Computed values

magnesium- and hafnium-codoped wurtzite Al₀.₇₅Sc₀.₂₅N, with 2.08% and 2.08% of cation sites occupied, respectively (cell relaxed to zero stress, single Al₃₄Sc₁₂HfMgN₄₈ SQS, all units switched together via the layered hexagonal phase) was studied in r²SCAN+rVV10, where its volume per cation site (at the transition state) equals 21.66 Å³, its c/a ratio (at the transition state) equals 1.293 and its calculated band gap (at the transition state) equals 2.33 eV.
Within RPBE//rev-vdW-DF2, RhCl adsorbed on (110)-oriented, Al/Rh-terminated RhAl after prior adsorption of 5.9 Al(CH₃) per nm² (in-plane cell area 1.01 nm²) (remark: the same calculation in rev-vdW-DF2 missed its lab check on clean surfaces) is found to have a formation energy (against Rh(s), HCl(g) and H2(g)) of -0.86 eV and a change in adsorption energy from the clean surface (positive if weaker) of -0.89 eV.